Computed values

We ran PBEsol on a neutral silver antisite on the germanium site in Ag2GeTe3 (space group No. 8) (30-atom cell, μi = μi(pure element)) and found that its energy of formation is 0.60 eV. We ran HSE06 on the neutral strontium vacancy in SrPtAl2 (space group No. 166) (32-atom cell, μi = μi(pure element)) (remark: doubtful: it includes the strain energy of another functional's geometry) and found that its energy of formation is 1.74 eV. When a neutral scandium antisite on the yttrium site in YScTe (space group No. 129) (24-atom cell, μi = μi(pure element)) is calculated with PET-OMAD-S (machine-learned potential), the energy of formation is 0.39 eV. We ran PBEsol on the neutral oxygen interstitial in silicon (space group No. 12) (54-atom cell, μi = μi(pure element)) and found that its energy of formation is -3.21 eV. We ran r2SCAN on a neutral antimony antisite on the copper site in Cs5CuSb2 (space group No. 166) (32-atom cell, μi = μi(pure element)) and found that its energy of formation is -0.38 eV. When a neutral zirconium antisite on the copper site in ZrNi4Cu (space group No. 216) (24-atom cell, μi = μi(pure element)) is calculated with LDA (remark: doubtful: it includes the strain energy of another functional's geometry), the energy of formation is -1.01 eV. When the neutral zinc vacancy (site 3 of 4) in Mg3RhZn8 (space group No. 8) (36-atom cell, μi = μi(pure element)) is calculated with SG4 (remark: doubtful: it includes the strain energy of another functional's geometry), the energy of formation is 0.44 eV. We ran r2SCAN on a neutral copper antisite on the nickel site in NiCuAl3 (space group No. 160) (35-atom cell, μi = μi(pure element)) and found that its energy of formation is 0.60 eV. When the neutral fluorine vacancy (5-fold site) in hexagonal rubidium hexafluorogermanate (space group No. 186) (36-atom cell, μi = μi(pure element)) is calculated with PBEsol, the energy of formation is 4.99 eV. We ran mBEEF on a neutral zinc antisite on the indium site in Rh2ZnIn2 (space group No. 127) (30-atom cell, μi = μi(pure element)) (remark: doubtful: it includes the strain energy of another functional's geometry) and found that its energy of formation is 0.31 eV. We ran HSE06 on the neutral ruthenium vacancy in ZrRuPdGa (space group No. 119) (32-atom cell, μi = μi(pure element)) (remark: doubtful: it includes the strain energy of another functional's geometry) and found that its energy of formation is 1.52 eV. When a neutral He interstitial in Pd3SbO8 (space group R-3m) (24-atom cell, from the pure elements) is calculated with HSE06 (remark: doubtful: it includes the strain energy of another functional's geometry), the energy of formation is 0.41 eV. When a neutral carbon self-interstitial in Co2HfCSi (space group No. 63) (30-atom cell, μi = μi(pure element)) is calculated with r2SCAN, the energy of formation is 2.52 eV. When the neutral boron interstitial in VW4O12 (space group No. 139) (34-atom cell, μi = μi(pure element)) is calculated with PBEsol, the energy of formation is 5.51 eV. We ran SevenNet-l3i5 (machine-learned potential) on a neutral silver antisite on the gallium site in Ba4Ag2Ga (space group No. 166) (28-atom cell, μi = μi(pure element)) and found that its energy of formation is 0.08 eV. We ran HSE06 on the neutral gallium vacancy in Ba3GaO5 (space group No. 140) (36-atom cell, μi = μi(pure element)) (remark: doubtful: it includes the strain energy of another functional's geometry) and found that its energy of formation is 4.63 eV. We ran PBEsol on a neutral calcium self-interstitial in Ca2BN (space group No. 12) (24-atom cell, μi = μi(pure element)) and found that its energy of formation is 3.04 eV. When the neutral hydrogen interstitial in Ca2Ir2GaSi (space group No. 99) (24-atom cell, μi = μi(pure element)) is calculated with PBEsol, the energy of formation is -0.40 eV. When a neutral silicon antisite on the palladium site in HfPdSi (space group No. 62) (24-atom cell, μi = μi(pure element)) is calculated with r2SCAN, the energy of formation is 2.02 eV. We ran HSE06 on the neutral scandium vacancy (site 1 of 3) in Sc5NO5 (space group No. 12) (33-atom cell, μi = μi(pure element)) (remark: doubtful: it includes the strain energy of another functional's geometry) and found that its energy of formation is 1.13 eV. When the neutral sulfur vacancy (site 1 of 2) in Cd3STe2 (space group No. 156) (48-atom cell, μi = μi(pure element)) is calculated with LDA, the energy of formation is 2.60 eV. We ran r2SCAN on a neutral nickel antisite on the silicon site in VNi6Si (space group No. 123) (32-atom cell, μi = μi(pure element)) and found that its energy of formation is 1.52 eV. When a neutral Zn-on-In antisite in ZnIn2Se4 (space group P-42m) (28-atom cell, from the pure elements) is calculated with LDA (remark: doubtful: it includes the strain energy of another functional's geometry), the energy of formation is 1.12 eV. When a neutral nickel antisite on the zinc site (site 1 of 5) in Y2NiZn7 (space group No. 115) (30-atom cell, μi = μi(pure element)) is calculated with r2SCAN+rVV10, the energy of formation is 0.17 eV.